Simulation summary

| Compound | Symmetry | Case | Theory | Theoretical minimum vertical band gap [eV] |
|---|---|---|---|---|
| orthorhombic AgAlO$_{2}$ | - | shear strain of +2.4% between the [001] and [010] directions | HSE06 hybrid DFT | 2.647 |
| MgCdTe2 | R3m | -1% uniaxial strain along [0001] | WC | 1.210 |
| orthorhombic GaAlAs$_{2}$ | No. 25 | - | r2SCAN meta-GGA | 1.619 |
| Cs2CdO2 | I4/mmm | on the lattice of Rb2CdO2 | DD-RSH-CAM | 4.594 |